DFT results

* hexagonal lanthanum oxide (#164), oxygen–aluminum defect pair (O_i–Al_La): r²SCAN association energy (positive = bound) for Al_La⁺ + O_i⁰ ⇌ (Al_La-O_i)⁺ 0.46 eV, association energy (positive = bound) for Al_La⁰ + O_i⁰ ⇌ (Al_La-O_i)⁰ 0.12 eV, association energy (positive = bound) for Al_La⁰ + O_i²⁻ ⇌ (Al_La-O_i)²⁻ 0.56 eV
* rutile germanium dioxide (#136), hydrogen–vacancy defect pair (H_i–v_Ge): HSE (remark: the host may rearrange around v_Ge–H_i(+1); v_Ge–H_i can rearrange into a lower defect; v_Ge(0) can rearrange into a lower defect; the host may rearrange around v_Ge(0); v_Ge can rearrange into a lower defect) association energy (positive = bound) for v_Ge⁰ + H_i⁺ ⇌ (v_Ge-H_i)⁺ 1.77 eV
* monoclinic hafnium oxide (#14), silicon–lanthanum defect pair (Si_Hf–La_Hf): HSE (remark: the host may rearrange around La_Hf–Si_Hf(+2); the host may rearrange around La_Hf(+2)) association energy (positive = bound) for Fermi level at the host's own trapped hole's level 0.83 eV
* β-gallium oxide, indium–indium defect pair (In_Ga–In_Ga): r²SCAN association energy (positive = bound) for In_Ga⁰ + In_Ga⁰ ⇌ (In_Ga-In_Ga)⁰ 0.01 eV
* monoclinic zirconia, nitrogen–chlorine defect pair (N_O–Cl_O): PBE0 (remark: Cl_O–N_O(+5) may not be converged) association energy (positive = bound) for Cl_O⁺ + N_O⁴⁺ ⇌ (Cl_O-N_O)⁵⁺ 0.06 eV
* HfZrO4 (Pc), Mg on Hf's site next to W on Hf's site, an ordered alloy: HSE (remark: some electrons of Mg_Hf–W_Hf(-6) may be the host's own; Mg_Hf–W_Hf(-6) may not be converged; some electrons of W_Hf(-4) may be the host's own) association energy (positive = bound) for Mg_Hf²⁻ + W_Hf⁴⁻ ⇌ (Mg_Hf-W_Hf)⁶⁻ -0.88 eV
* romarchite (tin monoxide), vacancy–indium defect pair (v_O–In_Sn): HSE association energy (positive = bound) for In_Sn⁻ + v_O²⁺ ⇌ (In_Sn-v_O)⁺ 0.59 eV, association energy (positive = bound) for In_Sn⁻ + v_O⁰ ⇌ (In_Sn-v_O)⁻ 0.09 eV
* hafnon (hafnium silicate), oxygen–hafnium divacancy (v_O–v_Hf): PBE0 (remark: the host may rearrange around v_Hf–v_O(+3); v_Hf–v_O(+3) may not be converged; the host may rearrange around v_Hf(+1)) association energy (positive = bound) for v_Hf⁺ + v_O²⁺ ⇌ (v_Hf-v_O)³⁺ 1.38 eV
* 2H-tungsten diselenide (#194), vacancy–nitrogen defect pair (v_W–N_Se): HSE (remark: N_Se–v_W(0) is lower with its parts further apart) association energy (positive = bound) for N_Se⁰ + v_W⁰ ⇌ (N_Se-v_W)⁰ -0.12 eV
* corundum (alumina), vacancy–fluorine defect pair (v_O–F_O): HSE (remark: F_O–v_O(-2) has rearranged away from the named sites) association energy (positive = bound) for Fermi energy at the conduction band edge 1.05 eV
* diamond cubic silicon (#227), lithium–carbon defect pair (Li_i–C_Si): HSE association energy (positive = bound) for C_Si⁰ + Li_i⁺ ⇌ (C_Si-Li_i)⁺ -0.19 eV
* zinc blende aluminum arsenide, hydrogen–hydrogen defect pair (H_i–H_i): r²SCAN association energy (positive = bound) for H_i⁻ + H_i⁺ ⇌ (H_i-H_i)⁰ 1.93 eV